DFT results

a (111) superlattice of perovskite SrTiO3 and SrSnO3, 3 and 1 cation planes in turn, stress-free by LDA (remark: not checked against measurements) → ΔE vs. 0.75 SrTiO3 (perovskite) + 0.25 SrSnO3 (perovskite) 37.8 meV per formula unit